Simulation summary

zinc blende AlN with C on 2.08% of the anion sites and O on 2.08% of the anion sites (stress-free, Al48CN46O cell) was studied in r2SCAN+rVV10 (remark: not checked against measurements), where its energy relative to the wurtzite phase equals 49.6 meV per formula unit.

Within r2SCAN+rVV10, B1-phase ZnO with Li occupying 16.7% and In occupying 16.7% of cation sites (0 GPa, Zn32Li8In8O48 quasirandom supercell, single configuration) (remark: this method missed its lab check) is found to have an energy relative to the wurtzite phase of -12.6 meV per formula unit.

Within HSE06 on r2SCAN+rVV10 geometries, zinc blende GaN co-doped with 4.17% Li and 4.17% Ta on the cation sites (0 GPa, Ga44Li2Ta2N48 quasirandom supercell, single configuration) (remark: not checked against measurements) is found to have an energy relative to the wurtzite phase of 51.9 meV per formula unit.

Within HSE06 on r2SCAN+rVV10 geometries, rock salt AlN with B on 4.17% of the cation sites and Y on 4.17% of the cation sites (stress-free, one quasi-random Al44B2Y2N48 cell) (remark: the same calculation in r2SCAN+rVV10 missed its lab check) is found to have an energy relative to the wurtzite phase of 344.3 meV per formula unit.

B1-phase GaN with Zn occupying 37.5% and W occupying 12.5% of cation sites (0 GPa, Ga24Zn18W6N48 quasirandom supercell, single configuration) was studied in HSE06 on r2SCAN+rVV10 geometries (remark: the same calculation in r2SCAN+rVV10 missed its lab check; a structure has almost no gap, so the k-mesh may be too coarse), where its energy relative to the wurtzite phase equals 498.6 meV per formula unit.

Within r2SCAN+rVV10, Zr-doped zinc-blende ZnO (2.08% of cation sites) with 2.08% compensating cation vacancies (0 GPa, Zn46ZrO48 quasirandom supercell, single configuration) (remark: not checked against measurements) is found to have an energy relative to the wurtzite phase of 25.3 meV per formula unit.

Within HSE06 on r2SCAN+rVV10 geometries, zinc blende ZnO with Na on 8.33% of the cation sites and Ga on 8.33% of the cation sites (stress-free, one quasi-random Zn40Na4Ga4O48 cell) (remark: not checked against measurements) is found to have an energy relative to the wurtzite phase of 7.0 meV per formula unit.

Within HSE06 on r2SCAN+rVV10 geometries, ZnO in the NaCl (B1) structure with 12.5% yttrium on the metal sites and compensating metal vacancies on 6.25% of them (0 GPa, Zn39Y6O48 quasirandom supercell, single configuration) (remark: the same calculation in r2SCAN+rVV10 missed its lab check) is found to have an energy relative to the wurtzite phase of 124.9 meV per formula unit.

Within LDA, rock salt AlN with In on 16.7% of the cation sites and Gd on 16.7% of the cation sites (stress-free, one quasi-random Al32In8Gd8N48 cell) (remark: the same calculation in r2SCAN+rVV10 missed its lab check) is found to have an energy relative to the wurtzite phase of 338.1 meV per formula unit.

Within HSE06 on r2SCAN+rVV10 geometries, layered hexagonal AlN co-doped with 12.5 cat% Li and 12.5 cat% P, held flat (0 GPa, Al36Li6P6N48 quasirandom supercell, single configuration) (remark: not checked against measurements) is found to have an energy relative to the wurtzite phase of 163.1 meV per formula unit.

Within HSE06 on r2SCAN+rVV10 geometries, rs-ZnS with 25 cation% Mg (0 GPa, Zn36Mg12S48 quasirandom supercell, single configuration) (remark: the same calculation in r2SCAN+rVV10 missed its lab check) is found to have an energy relative to the wurtzite phase of 464.0 meV per formula unit.

Al0.67Sc0.33N in the sodium chloride structure with Zn occupying 4.17% of the cation positions and O occupying 4.17% of the anion positions (0 GPa, Al30Sc16Zn2N46O2 quasirandom supercell, single configuration) was studied in LDA (remark: the same calculation in r2SCAN+rVV10 missed its lab check), where its energy relative to the wurtzite phase equals 28.6 meV per formula unit.

Within r2SCAN, layered hexagonal AlN (layers constrained to be planar) with 25% of all cations replaced by Y, exclusively in alternate basal planes (no external stress, supercell composition Al36Y12N48) (remark: not checked against measurements) is found to have an energy relative to the wurtzite phase of 206.3 meV per formula unit.

B1-phase GaN with Ca occupying 25% and Nb occupying 12.5% of cation sites (0 GPa, Ga30Ca12Nb6N48 quasirandom supercell, single configuration) was studied in r2SCAN+rVV10 (remark: this method missed its lab check), where its energy relative to the wurtzite phase equals 274.3 meV per formula unit.

Within r2SCAN, layered hexagonal ZnO co-doped with 16.7 cat% Li and 16.7 cat% Ga, held flat (0 GPa, Zn32Li8Ga8O48 quasirandom supercell, single configuration) (remark: not checked against measurements) is found to have an energy relative to the wurtzite phase of 82.1 meV per formula unit.

rock salt Al0.67Sc0.33N with As on 4.17% of the anion sites (0 GPa, Al32Sc16N46As2 quasirandom supercell, single configuration) was studied in PBEsol (remark: the same calculation in r2SCAN+rVV10 missed its lab check), where its energy relative to the wurtzite phase equals 121.1 meV per formula unit.

Al0.75Sc0.25N in the sodium chloride structure with Si occupying 2.08% of the cation positions and C occupying 2.08% of the anion positions (0 GPa, Al35Sc12SiCN47 quasirandom supercell, single configuration) was studied in HSE06 on r2SCAN+rVV10 geometries (remark: the same calculation in r2SCAN+rVV10 missed its lab check), where its energy relative to the wurtzite phase equals 185.8 meV per formula unit.

layered hexagonal GaN (layers constrained to be planar) doped with 18.8% Mg on the cation sublattice and charge-compensated by 6.25% vacancies on the N sublattice (0 GPa, Ga39Mg9N45 quasirandom supercell, single configuration) was studied in PBEsol (remark: not checked against measurements; a structure has almost no gap, so the k-mesh may be too coarse), where its energy relative to the wurtzite phase equals 302.7 meV per formula unit.

planar layered-hexagonal BeO, constrained flat (relaxed lattice, no epitaxial constraint) was studied in PBEsol (remark: not checked against measurements), where its energy relative to the wurtzite phase equals 297.5 meV per formula unit.

zinc blende Al0.67Sc0.33N co-doped with 4.17% Zn and 4.17% Hf on the cation sites (0 GPa, Al28Sc16Hf2Zn2N48 quasirandom supercell, single configuration) was studied in LDA (remark: not checked against measurements), where its energy relative to the wurtzite phase equals 115.1 meV per formula unit.

rock salt Al0.75Sc0.25N with Mg on 4.17% of the cation sites and Hf on 4.17% of the cation sites (stress-free, one quasi-random Al32Sc12Hf2Mg2N48 cell) was studied in r2SCAN+rVV10 (remark: this method missed its lab check), where its energy relative to the wurtzite phase equals 118.8 meV per formula unit.

Within LDA, Cd-doped layered hexagonal ZnS (33.3% of cation sites, layers held flat) (0 GPa, Zn32Cd16S48 quasirandom supercell, single configuration) (remark: not checked against measurements) is found to have an energy relative to the wurtzite phase of 303.1 meV per formula unit.

B1-phase Al0.67Sc0.33N with Mg occupying 4.17% and Hf occupying 4.17% of cation sites (0 GPa, Al28Sc16Hf2Mg2N48 quasirandom supercell, single configuration) was studied in LDA (remark: the same calculation in r2SCAN+rVV10 missed its lab check), where its energy relative to the wurtzite phase equals -26.9 meV per formula unit.

Within r2SCAN, B1-phase Al0.75Sc0.25N with Mg occupying 4.17% and Si occupying 4.17% of cation sites (0 GPa, Al32Sc12Si2Mg2N48 quasirandom supercell, single configuration) (remark: the same calculation in r2SCAN+rVV10 missed its lab check) is found to have an energy relative to the wurtzite phase of 216.7 meV per formula unit.